{"compound": "Cd2Os(CN)6", "space_group": "P-31m", "system": "at 300 K", "method": "r2SCAN meta-GGA", "lattice thermal conductivity [W/(m·K)]": 2.8, "isotopically pure κ_ph [W/(m·K)]": 2.8, "lattice thermal conductivity at a crystallite size of 100 nm [W/(m·K)]": 2.0, "lattice heat diffusivity [mm²/s]": 1.5, "anharmonic phonon linewidth as a percentage of phonon frequency (weighted by heat capacity)": 3.5}
{"compound": "Cr2Na3Te6Ti", "space_group": "C2/m", "method": "r2SCAN+SOC", "magnetocrystalline anisotropy constant [MJ/m³]": 0.70, "MAE [meV per magnetic atom]": 0.46, "magnetocrystalline anisotropy field μ₀H_A [T]": 6.8, "κ (magnetic hardness)": 3.62, "theoretical maximum energy product [kJ/m³]": 13}
{"compound": "IrPZr", "space_group": "Pnma", "system": "193Ir Mössbauer parameters", "method": "r2SCAN meta-GGA", "nuclear quadrupole splitting of Ir [mm/s]": 0.56, "electric field gradient V_zz at Ir [×10²¹ V/m²]": 3.63, "asymmetry parameter of the electric field gradient at Ir": 0.08}
{"compound": "polar orthorhombic hafnium oxide", "space_group": "Pca21", "system": "Hf-site As (As_Hf), in the growth that favours it most", "method": "r2SCAN with HSE06 band edges", "formation energy at the VBM for charge state +1 [eV]": -0.92, "formation energy at the VBM for charge state 0 [eV]": 1.86, "formation energy at the VBM for charge state -1 [eV]": 3.99}
{"compound": "Ti2CoIr2PdAl2", "space_group": "P-4m2", "method": "r2SCAN+SOC", "orbital moment per Co atom (M ∥ c) [μB]": 0.029, "Co orbital magnetic moment (spin quantization axis along a) [μB]": 0.031}
{"compound": "C2Mn2Sr", "space_group": "I4/mmm", "method": "r2SCAN+SOC", "orbital moment per Mn atom (M ∥ c) [μB]": 0.023, "Mn orbital magnetic moment (spin quantization axis along a) [μB]": 0.011}
{"compound": "FeK3O8V2", "space_group": "P-3m1", "method": "r2SCAN+SOC", "orbital moment per Fe atom (M ∥ c) [μB]": 0.013, "Fe orbital magnetic moment (spin quantization axis along a) [μB]": 0.013}
{"compound": "AuInSn", "space_group": "P-1", "method": "r2SCAN meta-GGA", "electric field gradient V_zz at Au [×10²¹ V/m²]": -6.18, "asymmetry parameter of the electric field gradient at Au": 0.56, "abs(C_Q) for Au [MHz]": 81.7, "highest-frequency Au NQR line [MHz]": 43.0}
{"compound": "γ-tin nitride", "system": "Sn self-interstitial (Sn_i)", "method": "r2SCAN with HSE06 band edges", "remark": "further charges may be stable", "donor level (+/0) above E_v [eV]": 1.63}
{"compound": "CoGaSc2Se", "space_group": "P4/nmm", "method": "r2SCAN+SOC", "magnetocrystalline anisotropy constant [MJ/m³]": -0.037, "MAE [meV per magnetic atom]": -0.021}
{"compound": "Ce2GdPt3Pb3", "space_group": "Amm2", "system": "155Gd Mössbauer spectrum", "method": "r2SCAN meta-GGA", "δ(Gd) relative to the SmPd3 source [mm/s]": 0.42, "quadrupolar coupling constant at the Gd nucleus [mm/s]": 1.96, "electric field gradient V_zz at Gd [×10²¹ V/m²]": 4.45, "asymmetry parameter of the electric field gradient at Gd": 0.51}
{"compound": "FeIrSb2Ti2", "space_group": "R3m", "method": "r2SCAN+SOC", "orbital moment per Fe atom (M ∥ c) [μB]": 0.067, "Fe orbital magnetic moment (spin quantization axis along a) [μB]": 0.051}
{"compound": "amorphous Zr78Si22", "method": "r2SCAN meta-GGA", "remark": "a learned potential made the glass; the density missed its lab check", "Young modulus [GPa]": 89.783}
{"compound": "La5SnBi2", "space_group": "Pbam", "method": "r2SCAN+rVV10", "average Bader volume of La [Å3]": 28.4, "average Bader volume of Sn [Å3]": 44.0, "average Bader volume of Bi [Å3]": 44.7}
{"compound": "Gd3O7Os", "space_group": "Amm2", "method": "r2SCAN meta-GGA", "electric field gradient V_zz at Os [×10²¹ V/m²]": 11.7, "asymmetry parameter of the electric field gradient at Os": 0.60, "abs(C_Q) for Os [MHz]": 244, "highest-frequency Os NQR line [MHz]": 129}
{"compound": "LaCuOTe", "space_group": "P4/nmm", "method": "HSE06+SOC", "electrical conductivity per relaxation time σ/τ of the undoped material at 900 K [×10¹⁸ per Ω m s]": 2.1e-05}